ordered Ge1.5Si1.5N4 (#166) by DFT (PBEsol) -> bulk modulus 268 GPa
ordered Sn0.5Ge0.5Sb2Se4, Si substitutional on Sb (site 3 of 4) in a sheet, x_Si = 25% by rSCAN (remark: doubtful) -> work function 5.37 eV